Computed values

Within optB86b-vdW, the lanthanum manganese iron silicide LaMnFeSi$_{2}$ (I-4m2) (remark: doubtful: it includes the strain energy of another functional's geometry) is found to have a ΔE$_{f}$ of -0.50 eV/atom. Within GGA-PBEsol, intermetallic TaTiCo$_{6}$ (P4/mmm) is found to have a ΔE$_{f}$ of -0.28 eV/atom. Tl$_{4}$Hg$_{2}$ClF$_{3}$ (C222) was studied in r²SCAN, where its ΔE$_{f}$ equals -1.28 eV/atom. the gadolinium indium oxide Gd$_{3}$InO (P-4m2) was studied in SevenNet-l3i5 (machine-learned potential), where its ΔE$_{f}$ equals -1.46 eV/atom. Within mBEEF, intermetallic AgInAu$_{2}$Sn$_{2}$ (R3m) (remark: doubtful: it includes the strain energy of another functional's geometry) is found to have a ΔE$_{f}$ of -0.27 eV/atom. Within HSE, Ta8ZrNb3 (C2/m) is found to have a ΔE$_{f}$ of 0.05 eV/atom. the barium vanadium oxide Ba$_{3}$V$_{2}$O$_{8}$ (R-3m) was studied in GGA-PBEsol, where its ΔE$_{f}$ equals -2.95 eV/atom. the lead tin sulfide PbSn$_{4}$S$_{5}$ (C2/m) was studied in GGA-PBEsol, where its ΔE$_{f}$ equals -0.49 eV/atom.